Computed values

Pb1 S1 Se2 Te1 Zn3 in Cm, no. 8 was studied in hybrid DFT (HSE06) (remark: doubtful: the cell and its end members may not have kept one structure), where its enthalpy of mixing ΔH<sub>mix</sub> from the Cmm2 end members PbZn<sub>3</sub>S<sub>2</sub>Se<sub>2</sub> and PbZn<sub>3</sub>Te<sub>2</sub>Se<sub>2</sub> equals -7.677 meV/atom.